r2SCAN on HSE06 geometries gives titanium at the hafnium position (Ti_Hf) in ferroelectric orthorhombic HfO2 (charge -2, spin 1, about C1 symmetry, nucleus: Hf with 7 O at 2.06 to 2.22 Å, 3.45 Å from the atom with the most spin) (remark: the electron may be partly the host's own) an atomic spin population (Voronoi partitioning) of 0.013 electrons.
detailed balance with unit sticking on optB88-vdW//rev-vdW-DF2 predicts that F atom adsorbed on the Ir(100) surface (remark: the same calculation in rev-vdW-DF2 missed its lab check on binding energies) has a log₁₀ of the desorption rate coefficient in s⁻¹ at 200 °C of -26.1, a log₁₀ of the desorption rate coefficient in s⁻¹ at 300 °C of -19.0 and a log₁₀ of the desorption rate coefficient in s⁻¹ at 400 °C of -14.0.
r2SCAN+rVV10 with HSE06 band edges predicts that lead at the molybdenum position (Pb_Mo) in 3R-MoS2 in No. 160 (dopant-favourable growth limit, (Δμ_Pb, Δμ_Mo) = (-1.34, -2.97) eV with respect to the elements) (remark: not checked against measurements) has a defect formation energy ΔHD,q (q = 0, EF = EV) of 5.22 eV, a defect formation energy ΔHD,q (q = -1, EF = EV) of 5.63 eV, a defect formation energy ΔHD,q (q = -2, EF = EV) of 6.52 eV, a defect formation energy ΔHD,q (q = -3, EF = EV) of 8.28 eV and a defect formation enthalpy with the Fermi energy at midgap of 4.92 eV.
r2SCAN predicts that Be impurity in cubic Au-Al compound AuAl2 in No. 225 (rich limits from the elemental reference phases or the onset of spontaneous vacancy formation, neglecting secondary compound phases) (remark: this method missed its lab check) has an activation energy for Al-vacancy-mediated diffusion at equilibrium under Au-rich conditions, referenced to the most stable site of 2.28 eV and an equilibrium Ea for Al-vacancy-assisted diffusion from the ground-state site, Al-rich of 3.76 eV.
HSE06 predicts that interstitial O near the interface of amorphous Al2O3 on amorphous SiO2 (2.7 Å into the amorphous Al2O3 from interface 1, bonded to 1 Al + 1 Si at charge 0, bonded to 3 Al at charge -2) (remark: one site in one model; its depth differs with its charge) has a net spin magnetic moment in charge state -1 of 1 μB, a shortest bond length of the O atom, to Si, charge state -1 of 1.593 Å, an atomic charge of O in the intrinsic atomic orbital basis, charge state -1 of -0.85 e and a largest atomic Hirshfeld spin population, on O, charge state -1 of 0.69 μB.
r2SCAN+rVV10 predicts that a C atom (in C2H5Ga; bonded to 3 H and C) of the adsorbed product of the step O-H* + O-GaEt2* → (O)2GaEt* + C2H6 (earlier: GaEt3 binds at O-H and loses Et as C2H6) on hydroxylated β-Ga2O3(010) (5.8 terminal OH/nm², 5.8 bridging OH/nm²) (0.73 nm⁻² coverage) (remark: the product may have lower forms) has a bond length d(C-H) of 1.09 Å, a r(C-C) of 1.53 Å and a vertical position with respect to the top non-H surface atom prior to adsorption of 2.3 Å.
r2SCAN molecular dynamics gives the recoil ejection of O from the surface of fluorinated bixbyite In2O3(111), with 10.1 F per nm² (kick along the outward normal to the O atom, which has 3 O-In bonds to the surface and lies 1.27 Å below the highest atom, 1.78 nm² cell at 0 K, one trajectory after a recoil of 7.199 eV) a peak magnitude of the restoring force acting on the O recoil of 4.92 eV/Å, an upward displacement of the O atom at maximum force of 1.15 Å, an exit angle relative to the surface normal as the oxygen breaks free of 35 °, a lateral kinetic energy of the O atom as it clears the surface of 0.15 eV, a kinetic energy in the slab upon escape of the oxygen atom of 0.22 eV and a greatest atomic displacement in the substrate at the instant the recoiling O escapes of 0.21 Å.
HISS + transition-state theory with a kT/h prefactor gives a regular Si-O bond near the interface of HfO2 on Si(001) (0.1 Å into the Si from interface 2, the lower (001) face of Si against HfO2, total charge 0, reaction: Si-O + H2 → Si-H + H-O) (remark: one path at one site in one model; the products have a lower arrangement; not checked against measurements) a log10 of the reverse-reaction rate per second with zero-point vibrational energy correction, 125 °C of 3.7 and a log10 of the reverse-reaction rate per second with zero-point vibrational energy correction, 400 °C of 7.7.
r2SCAN with HSE06 band edges gives ruthenium in an interstitial position (Ru_i) in cubic Sc2O3 (using elemental reference phases for the atomic chemical potentials) (remark: a lower state may be missing; not checked against measurements) a defect formation enthalpy with the Fermi energy at midgap of 3.48 eV and a lowest-formation-energy charge state at midgap of 2 e.
HISS predicts that interstitial H near the interface of SiO2 on 4H-SiC(1-100) (5.6 Å into the amorphous SiO2 from interface 2, bonded to 1 O at charge +1, bonded to 1 O at charge -1, Fermi level at the VBM of 4H-SiC, against H2 molecules) (remark: one site in one model; not checked against measurements) has an E_form(q = +1) of -0.95 eV.
HSE06 on r2SCAN geometries predicts that a Ga atom (bonded to 4 O; 3.82 Å from the defect) at an O vacancy (charge 0; the missing O was bonded to 3 In and 1 Zn; nearest metals Zn at 1.9 Å, In at 1.9 Å, In at 2.1 Å, In at 2.3 Å and Ga at 3.3 Å) in amorphous multicomponent oxide with In, Ga and Zn cations in a mole ratio of 2:1:3 (remark: such values missed their lab check; a learned potential made the glass) has a ⁷¹Ga quadrupolar coupling constant C_Q of -13.8 MHz.
ωB97M-V//ωB97X-D3(BJ) predicts that the gas-phase ion-pair formation e⁻ + V(NtBu)F3 → VF3⁻ + NtBu⁺ (rearranged) + e⁻ (remark: not checked against measurements) has a 0 K thermochemical limit for the reaction of 7.56 eV.
HSE06 predicts that a V_N–H pair near the SiO2/GaN heterointerface on the polar faces (1.3 Å into the GaN from its (0001) gallium-face interface with SiO2 (interface 1)) (remark: one site in one model; the defect moves or rebonds away from this site; includes a wider rearrangement of the stack; an unsure charge correction; the passivant doesn't stay bonded at the defect; its depth differs with its charge; not checked against measurements) has a binding energy of H in the p-type limit (EF at the GaN VBM, free-atom reference, positive if bound) of 3.18 eV.
HSE06 on r2SCAN geometries predicts that an O atom (bonded to 2 In and 2 Ga; 2.94 Å from the defect) at an O vacancy holding two H (charge 0; as two H on metals; the missing O was bonded to 1 In and 2 Ga; nearest metals Ga at 2.1 Å, In at 2.1 Å, Ga at 2.4 Å, Ga at 3.2 Å and In at 3.7 Å) in amorphous multicomponent oxide with In, Ga and Zn cations in a mole ratio of 3:2:1 (remark: such values missed their lab check; a learned potential made the glass) has an electric quadrupole coupling constant C_Q of the O-17 nucleus of -2.81 MHz.
HSE06 gives iridium at the lithium position (Ir_Li) in ferroelectric LiNbO3 in No. 161 (remark: a further charge may be stable) a lower limit of the stable charge states of -4 e.
harmonic transition-state theory on rev-vdW-DF2 gives the reaction MoI4* + Si* → MoI3* + SiI* on Mo/Si-terminated tetragonal MoSi2(110) (remark: this method missed its lab check on barriers) a log₁₀(k1/s⁻¹), forward step, per site with θ = 1 for each adsorbed reactant, T = 200 °C of -0.1, a log₁₀(k1/s⁻¹), forward step, per site with θ = 1 for each adsorbed reactant, T = 300 °C of 2.2, a log₁₀(k1/s⁻¹), forward step, per site with θ = 1 for each adsorbed reactant, T = 400 °C of 3.8 and a log10 of the reverse rate constant in s⁻¹ at 300 °C, per site at unit coverages of 7.6.
RPBE gives Cr at the coincidence interface of Cu(111) with bcc Ta(110) (one solute atom per 0.78 nm², matched at 14:10 surface cells, rotated by 10.2°, Ta strained by 3.1% and -2.7%) (remark: the same calculation in r2SCAN missed its lab check; an idealized interface, with no sites tried inside the Ta; the conductor would break within itself first) a Rice-Wang embrittlement energy per solute atom, signed negative for embrittlers and positive for cohesion enhancers, solute ending up on the Cu fracture surface of 0.34 eV.
r2SCAN molecular dynamics gives the recoil ejection of As from the surface of bare GaAs(110) + 3.0 Cl/nm² (kick along the outward normal to the As atom, which has 2 As-Ga and 1 As-As bonds to the surface and lies 0.50 Å below the highest atom, 1.35 nm² cell at 0 K, one trajectory after a recoil of 6.337 eV) an outward z-displacement of As at time 14.42 fs of 0.57 Å, an outward z-displacement of As at time 27.38 fs of 1.01 Å, an outward z-displacement of As at time 47.23 fs of 1.53 Å, an outward z-displacement of As at time 73.39 fs of 2.03 Å, an outward z-displacement of As at time 104.65 fs of 2.52 Å and an outward z-displacement of As at time 140.37 fs of 3.01 Å.
PBEsol ΔSCF on HSE06 geometries gives a Si atom (bonded to 3 O at 1.62 to 1.71 Å and 1 Si at 2.36 Å; 1.4 Å from the defect's centre; 1.5 Å into the amorphous SiO2 from the interface) at an O vacancy (charge 0; 2.0 Å into the amorphous SiO2 from the interface) in a stack of m-phase HfO2(001) on an amorphous SiO2 layer (remark: atoms' shifts narrowly missed their lab check; one small model of the interface; the frozen core made Si's shifts 12% too large in test molecules) a Si 2p binding energy shift with respect to the same atom without the defect of -0.95 eV, a Si 2p ΔBE, initial-state part (with defect minus without, same atom) of -0.49 eV and a final-state component of the Si 2p CLS vs. the same atom in the defect-free cell of -0.46 eV.
PBE0-D3(BJ)//ωB97X-D3(BJ) gives the gas-phase dissociative electron attachment e⁻ + Zr(NMe2)3(O2CH) → Zr(NMe2)3⁻ + O2CH (remark: not checked against measurements) a 0 K thermochemical limit for the reaction of 5.38 eV.
r2SCAN predicts that antipolar orthorhombic (Pbca) ZrO2 with La on 12.5% of the cation sites and compensating vacancies on 3.12% of the O sites (clamped to the polar phase's (001) plane at +2% biaxial strain, in its own lowest orientation, one quasi-random Zr28La4O62 cell) (remark: not checked against measurements) has a short lattice constant of the pseudocubic cell of 5.080 Å, a pseudocubic lattice parameter bpc, with apc ≤ bpc ≤ cpc of 5.253 Å and a longest pseudocubic lattice constant of 5.401 Å.
PBEsol ΔSCF on r2SCAN+rVV10 geometries gives a Hf atom (bonded to 3 N and 5 C, and to F of the surface) of intact adsorbed HfCp(NMe2)3 on Si(100)-(2×1), with one F on each dimer atom (coverage 0.85 per nm²) (remark: its lab check passed, but had no case like this; partly dissociated, with a bond stretched by over 18%; its calibration, in a metal, may not carry over; at best metastable, as a reacted form is lower; less sure for a transition metal in a compound) a Hf 4f7/2 binding energy (referenced to the vacuum level of the adsorbate-free surface, calibrated to one measured line) of 21.60 eV.
r2SCAN with a full core hole predicts that an O atom (neighbours Zn at 1.97 Å (which has 4 O), Zn at 2.09 Å (5 O), In at 2.10 Å (5 O), In at 2.18 Å (6 O)) in amorphous In-Ga-Zn oxide (In:Ga:Zn = 2:1:2) (defect-free, quenched sample 7, 1 eV broadening, energy scale calibrated to ZnO's measured peak) (remark: not checked against measurements; a learned potential made the glass) has a cross section at the 1st of 2 maxima in the O K-edge NEXAFS spectrum of 0.94 Mb and a σ_peak (O K-edge, 2nd of 2 peaks) of 0.69 Mb.
HSE06 (partly with r2SCAN force constants) + T-matrix and Boltzmann transport gives cobalt at the germanium position (Co_Ge) in zinc blende GeSi (ordered approximant, 1×10²⁶ neutral defects/m³, unpaired electrons per defect: 1) (remark: the same calculation in r2SCAN missed its lab check; leaves out scattering by the defect's spin or reorientation; rough, as its electronic state depends on the k-points; the real, disordered material conducts heat much less well) a ⟨τph-def⁻¹⟩ at 0.5 THz (IFC perturbation only) of 0.29 ns⁻¹, a ⟨τph-def⁻¹⟩ at 1 THz (IFC perturbation only) of 8.1 ns⁻¹, a ⟨τph-def⁻¹⟩ at 1.5 THz (IFC perturbation only) of 180 ns⁻¹, a ⟨τph-def⁻¹⟩ at 2 THz (IFC perturbation only) of 180 ns⁻¹, a ⟨τph-def⁻¹⟩ at 3 THz (IFC perturbation only) of 76 ns⁻¹ and a ⟨τph-def⁻¹⟩ at 4 THz (IFC perturbation only) of 70 ns⁻¹.